Simulation summary

Within r2SCAN+rVV10, a surface O atom (bonded to Si, and to Sn of the adsorbate; 0.1 Å above the adsorbate-free surface's top heavy atom) beside the adsorbed product of the step O-H* + Sn(NMe2)4 → O-Sn(NMe2)3* + HNMe2 on (101) surface of α-cristobalite SiO$_{2}$ with a single-silanol density of 4.9 nm⁻² (at a coverage of 0.61/nm²) (remark: the product may have lower forms) is found to have a bond length O-Si of 1.60 Å and a bond length O-Sn (to the adsorbate) of 1.95 Å.